Within r2SCAN meta-GGA, K₂Cd₄MnO₄(ClO₄)(OH)₈ (P2₁) is found to have a calculated band gap of 0.77 eV. MnRu₃ (Pm-3m) was studied in r2SCAN meta-GGA, where its ΔEf equals 0.04 eV atom⁻¹. Ti10FeSb5 (I422) was studied in r2SCAN meta-GGA, where its spin-spiral energy gain over the lowest collinear state equals 0.0 meV per magnetic atom, its angle away from parallel or antiparallel alignment for the spiral's nearest rotating spins equals 0.00 deg and its spin-spiral rotation angle per unit length equals 0 ° per nm. ZnPdV₂O₆ (Cm) was studied in r²SCAN+U, where its mass density equals 5.32 g/cc, its energy relative to the most stable decomposition products equals 45 meV per atom and its density of states at the Fermi level equals 0.12 per eV per atom. Within G₀W₀@r²SCAN, high-pressure delta-vanadium pentoxide is found to have a calculated min. direct gap (G0W0, incl. SOC) of 2.62 eV and a calculated G0W0+SOC direct–fundamental gap difference of 0.16 eV. Within r2SCAN meta-GGA, Ni₃GaAl (C2/m) is found to have a calculated band gap of 0.00 eV. Th₅CdGe₄ (R3m) was studied in r²SCAN+rVV10 (remark: the magnetic order is undecided), where its magnetization M equals 0.05 μ_B/atom. TmWO₃(PO₄) (P2₁/c) was studied in r²SCAN+rVV10 (remark: 4f moments left out), where its magnetization M equals 0.00 μ_B/atom. C₂₀H₂O₁₀N₂₀Se₁₈ (P-1) was studied in HSE06+D3, where its ΔEf equals 0.18 eV atom⁻¹. AgMo₂AsS₃ (Pm) was studied in HSE06 hybrid DFT, where its calculated band gap equals 1.32 eV. the (21-31) Mn₆Si₂B surface (P-62m) was studied in r2SCAN meta-GGA, where its γ_surf equals 2.06 J/m^2. RaAcGe₃ (I-42d) was studied in HSE06 hybrid DFT, where its ΔEf equals -0.58 eV atom⁻¹. RhSiSb (R-3m) was studied in r²SCAN+rVV10, where its magnetization M equals 0.00 μ_B/atom. Within r²SCAN+rVV10, Ba₃Mn₂As₂Te₂ (Pnma) is found to have a modulus of rigidity (G) of 21 GPa and a modulus of elasticity of 53 GPa. YCoTiI₇ (P-1) was studied in r²SCAN+U+rVV10 (remark: the magnetic order is undecided), where its magnetization M equals 0.00 μ_B/atom. Within optB86b-vdW, SbI₂Cl₇ (P-1) is found to have an average sound velocity vm of 1.18 km s⁻¹, a maximum sound velocity over all directions of 2.95 km s⁻¹, a slowest speed of sound in any crystal direction of 0.77 km s⁻¹, a longitudinal acoustic impedance of the polycrystalline aggregate of 6.6 MRayl and an amorphous limit of the lattice thermal conductivity at 300 K from the Cahill model of 0.23 W/m-K.